Calculated properties

Crystal	Symmetry	Case	Method	Strain normal to the (0001) plane [%]
hexagonal Pt6GeSi2	P-62m	-2% biaxial strain in the (0001) plane	DFT-PBE	3.448
trigonal InGa3Se2S2	P3m1	+3.6% biaxial strain in the (0001) plane	PBE+D3(BJ)	-2.225
trigonal NbMo3C2N2	P3m1	+1.2% biaxial strain in the (0001) plane	DFT (r2SCAN)	-0.615
hexagonal BN	P-6m2	+3% biaxial strain in the (0001) plane	rev-vdW-DF2	0.047
W3ZrS4Se4	P-6m2	-2.4% biaxial strain in the (0001) plane	PBE+D3(BJ)	1.164
rhombohedral MoSTe	R3m	-2.4% biaxial strain in the (0001) plane	r2SCAN+D3(BJ)	1.512
hexagonal tantalum molybdenum selenide TaMo3Se8	P-6m2	-1.6% biaxial strain in the (0001) plane	PBE+D3(BJ)	0.606
Ge5SiN8	R-3m	+2% biaxial strain in the (0001) plane	DFT-PBEsol	-0.564
hexagonal Sc2H3P3O9	P63/m	+1.2% biaxial strain in the (0001) plane	DFT-PBE	-0.243
hexagonal niobium vanadium nitride Nb2VN3	P-6m2	+3.6% biaxial strain in the (0001) plane	DFT (r2SCAN)	-1.056
rhombohedral Mo-Cu compound MoCu5	R-3c	+3% biaxial strain in the (0001) plane	DFT (LDA)	-2.722
hexagonal Sn3Ge3N8	P-6	-3% biaxial strain in the (0001) plane	DFT-PBEsol	0.893